DFT results

monoclinic Cd3Hg3SeS2Te3 in Cm, monoclinic; r²SCAN+D4; formation energy referenced to the R3m phases of CdHgSeTe and CdHgSTe -0.657 meV atom⁻¹